PBEsol (partly with r²SCAN force constants) + T-matrix and Boltzmann transport predicts that the Sb_C defect in zinc-blende SiC (charge +1, no free-carrier scattering) (remark: the same calculation in r2SCAN missed its lab check on dopants that give free carriers; the defect's scattering is probably a little low; may not be converged in the phonon mesh; rough, as it's largely extrapolated to long waves) has a phonon heat conductivity for 1 × 10²¹ defects per cubic centimeter at 300 K of 51.9 W/m·K.